DFT results

Within r2SCAN+rVV10, a surface Hf atom (bonded to 6 O, and to O of the adsorbate; 1.5 Å below the adsorbate-free surface's top heavy atom) beside the adsorbed product of the step O-ZnEt* + H2O → O-Zn(OH)* + C2H6 (earlier: ZnEt2 binds at O-H and loses Et as C2H6) on hydroxylated m-HfO2(-111) with terminal and bridging OH coverages of 2.3 and 2.3 nm⁻² (surface coverage 0.76 nm⁻²) (remark: the product may have lower forms) is found to have a minimum Hf–O bond length of 2.06 angstrom, a d_max(Hf–O) of 2.30 angstrom and an interatomic distance of the Hf-O bond (substrate to adsorbate) of 2.22 angstrom.